{"formula": "ZnSe (zinc selenide)", "sg": "No. 59", "case": "(001) facet, 8.0 Å thick", "xc": "r²SCAN", "mean nearest-neighbour distance [Å]": 2.355, "slab thickness between the outermost nuclei [Å]": 8.630, "shortest interatomic contact [Å]": 2.293}
{"formula": "Ti₅Sn₃", "sg": "No. 193", "case": "lead incorporated on the tin sublattice (Pb_Sn), on 1 of 12 sublattice sites", "xc": "GAM", "remark": "doubtful: it includes the strain energy of another functional's geometry", "energy of substitution [eV]": 1.43}
{"formula": "triclinic CaGe₂O₅", "xc": "GGA-PBEsol", "median optical transition energy E_med [eV]": 9.465}
{"formula": "GeSi₁₂C₃", "sg": "No. 8", "xc": "DFT-LDA", "mean density of states in a window of roughly ±0.4 eV centred on E_F [states/eV per atom]": 0.149}
{"formula": "RbLiTe", "sg": "No. 129", "case": "neutral interstitial hydrogen (Hᵢ), vs. pure elements, 48 atoms/cell", "xc": "GGA-PBEsol", "E_form [eV]": 1.85}
{"formula": "Pb₂HfNbO₆", "sg": "No. 107", "case": "neutral niobium-on-lead antisite (Nb_Pb), 30-atom supercell", "xc": "DFT-LDA", "mean density of states in a window of roughly ±0.4 eV centred on E_F [states/eV per atom]": 0.305}
{"formula": "ScInW2O8", "sg": "P-3m1", "case": "neutral O vacancy (1-fold site), 36-atom cell", "xc": "HSE", "average nearest-neighbor outward relaxation at the defect site [Å]": 0.313, "maximum displacement of a host atom from its unrelaxed position [Å]": 0.313}
{"formula": "Ca₆ZnAl", "sg": "No. 12", "case": "neutral calcium vacancy (V_Ca) (13-fold site), vs. pure elements, 32 atoms/cell", "xc": "HSE", "remark": "doubtful: it includes the strain energy of another functional's geometry", "E_form [eV]": 1.84}
{"formula": "Mg₅PdAl", "sg": "No. 123", "case": "neutral aluminum vacancy (V_Al), 56-atom supercell", "xc": "mBEEF", "mean density of states in a window of roughly ±0.4 eV centred on E_F [states/eV per atom]": 0.347}
{"formula": "MgC2", "sg": "P42/mnm", "case": "Ge substituting for Mg, 1 in 16", "xc": "HSE", "unit-cell parameter a [Å]": 3.952, "c lattice constant [Å]": 4.976, "average bond length at the dopant site (2 nearest neighbors) [Å]": 2.327, "volumetric strain based on volume per atom [%]": 1.796}
{"formula": "Rb₂ZrBr₆", "sg": "No. 87", "case": "cesium incorporated on the rubidium sublattice (Cs_Rb), on 1 of 8 sublattice sites", "xc": "r²SCAN", "unit-cell parameter a [Å]": 7.606, "c lattice constant [Å]": 10.89, "average bond length at the dopant site (12 nearest neighbors) [Å]": 3.858, "volumetric strain based on volume per atom [%]": 0.548}
{"formula": "Sc4IrAu2In", "sg": "C2/m", "xc": "r²SCAN", "volume [Å3/atom]": 19.4}